| Crystal | Symmetry | Case | Theory | Remark | Result |
|---|---|---|---|---|---|
| AlAs | F-43m | Ti on Al's site at the antiphase boundary on (110), after sliding sideways from the ideal structure, charge +1 | r2SCAN meta-GGA | - | nearest-neighbour distance of Ti at the site closest to the fault plane 2.458 angstrom; Ti nearest-neighbour distance far from the fault plane 2.47 angstrom |
| iridium | Fm-3m, No. 225 | Ti_Ir at the 60° 1/2⟨110⟩ dislocation, 1/2⟨110⟩(111) slip system, dislocation line along ⟨110⟩, one defect every 8.1 Å along the dislocation | DFT (PBEsol) | - | nearest-neighbor distance of Ti in the bulk 2.67 angstrom; Löwdin atomic charge on Ti (bulk) 0.27 e |
| silicon carbide | P6_3mc, No. 186 | substitutional Ti on the Si site at the C core of the basal 30° Shockley partial dislocation, 4H polytype, Burgers vector 1/3⟨1-100⟩, line along ⟨11-20⟩, glide plane (0001), core structure: glide set, with its core atoms paired along the line, one defect per 12.3 Å of line | r2SCAN meta-GGA | - | distance between Ti and its closest neighboring atom at the core, charge 0 1.97 angstrom; net atomic charge of Ti at the dislocation core from Löwdin population analysis, charge state 0 1.19 e; distance of the lowest-energy site from the dislocation core centre, charge state 0 2.7 angstrom; excess Voronoi volume of its most stable site in the clean dislocation core, for charge state 0 4.2 % |
| silicon | Fd-3m, No. 227 | Ti substituting for Si at the Lomer dislocation, Burgers vector 1/2⟨110⟩, line along ⟨110⟩, glide plane (001), core structure: 5/7 ring, one defect per 15.4 Å of line | r2SCAN meta-GGA | the crystal between the cell's cores is strongly sheared | shortest interatomic distance from Ti in the bulk crystal (charge state 0) 2.5 angstrom; Löwdin atomic charge on Ti in the bulk (q = 0) 0.92 e; bulk defect relaxation volume (q = 0) 9.2 Å3 |
| molybdenum | Im-3m, No. 229 | substitutional Ti on the Mo site at the 1/2⟨111⟩ 71° mixed dislocation, 1/2⟨111⟩(110) slip system, dislocation line along ⟨111⟩, one defect every 8.1 Å along the dislocation | DFT (PBEsol) | - | nearest-neighbor distance of Ti in the bulk 2.72 angstrom; Löwdin atomic charge on Ti (bulk) 0.28 e |
| Ru | P63/mmc | Ti on Ru's site at the basal ⟨a⟩ edge dislocation, Burgers vector 1/3⟨11-20⟩, line along ⟨1-100⟩, glide plane (0001), one defect per 9.3 Å of line | DFT (PBEsol) | - | nearest-neighbor distance of Ti in the bulk 2.65 angstrom; Löwdin atomic charge on Ti (bulk) 0.34 e |